Simulation summary

Q: What does r2SCAN give for a Ti atom (bonded to 1 H at 2.04 Å, 3 N at 2.07 to 2.10 Å and 2 O at 2.16 to 2.38 Å; bonded to the added H; in the electrode's outer plane that the polarization points away from) at H on O's site (1.2 Å outside the electrode's outer plane that the polarization points away from) in a stack of o-Hf<sub>0.5</sub>Zr<sub>0.5</sub>O<sub>2</sub> layer with TiN(111) contacts on both sides and a surplus of 5.6 O atoms per nm² (remark: one small model of the interface; the oxide has a head-to-head domain wall)?
A: The Ti Bader charge (ground state) is 1.65 e.

Task: estimate the rev-vdW-DF2 result for adsorbed WOF<sub>4</sub> on tetragonal WSi<sub>2</sub>(112) (Si termination, Si precoverage 14.5 nm⁻²) (slab area 1.24 × 10⁻¹⁴ cm² per cell) (remark: this method missed its lab check on clean surfaces; an adsorbed state may be short-lived; the search may have missed a lower arrangement of the layer).
Answer: E<sub>ad</sub> (negative = bound) -0.68 eV and shift in adsorption energy vs. the clean surface (positive if weaker) -0.13 eV

Task: estimate the optB86b-vdW result for an AbC BcA-stacked parallel MgCl<sub>2</sub> bilayer (stacking order: bottom → top, anions: uppercase) (remark: not checked against measurements).
Answer: interlayer sliding energy measured from the AbC AbC registry 1.01 meV per unit cell, vdW gap d<sub>vdW</sub> (atomic plane to atomic plane) 3.099 Å, ω<sub>shear</sub> (rigid layers) 19.7 cm-1 and rigid-layer breathing mode frequency 44.0 cm-1

Q: What does HSE06 give for substitutional P on the Si site adjacent to the H interstitial in zircon (ZrSiO<sub>4</sub>) (charge -1, spin 1/2, about C1 symmetry, nucleus: Zr with 8 O at 2.20 to 2.36 Å, with the most spin) (remark: hardly checked against measurements for such a metal; this charge is never the stable one; much of the isotropic part may be the PAW potential's error; the isotropic part is numerically unsure by about 3 MHz; the orbital term is left out, and may be large; the isotropic part lacks core polarization)?
A: The isotropic component of the ⁹¹Zr hyperfine tensor is 162 MHz.

Task: estimate the r2SCAN result for the He interstitial in tantalum mononitride [No. 189] (another low-energy site, He with 1 Ta and 3 N neighbors, 1.57 Å from the nearest ideal Ta lattice position).
Answer: q<sub>Bader</sub>(He) -0.14 e and Bader atomic volume of helium 3.1 Å³

Task: estimate the HSE06 result for Hf on Zr's site next to N on O's site in monoclinic ZrO2 [P21/c] (charge +2, spin 1/2, on the O site with 3 Zr at a mean 2.09 Å, about C1 symmetry, nucleus: Hf with 6 O at 2.06 to 2.25 Å and 1 N at 2.24 Å, part of the defect, 2.24 Å from the atom with the most spin) (remark: the isotropic part lacks core polarization).
Answer: ¹⁷⁷Hf HFC principal value A<sub>ii</sub> (lowest in magnitude) -14.4 MHz, ¹⁷⁷Hf principal hyperfine coupling constant (middle by magnitude) -14.9 MHz and ¹⁷⁷Hf principal hyperfine coupling constant (largest in magnitude) -17.1 MHz

Task: estimate the r2SCAN result for Sc on Si's site next to a vacancy of C in 4H-SiC [P63mc] (4H polytype, charge -1, on the C site with 4 Si at 1.88 to 1.90 Å and the Si site with 4 C at 1.88 to 1.89 Å, atom: Sc with 4 C at 2.15 to 2.90 Å and 1 Si at 2.70 Å, part of the defect) (remark: the ground state's spin is unsure; the vacancy's electrons may be shared out unevenly).
Answer: net Bader charge on Sc in the ground state 1.61 e

Task: estimate the HSE06 result for an O vacancy near the interface of a SiO<sub>2</sub> layer on the polar faces of Al<sub>0.25</sub>Ga<sub>0.75</sub>N (N-face (000-1) Al<sub>0.25</sub>Ga<sub>0.75</sub>N/a-SiO<sub>2</sub> interface 2, site 1.4 Å into the SiO<sub>2</sub>, bonded to 2 Si) (remark: one site in one model).
Answer: net spin polarization N↑ − N↓ in charge state +2 0.00 μB and shortest Si–Si internuclear distance across the vacancy with defect charge q = +2 3.79 Å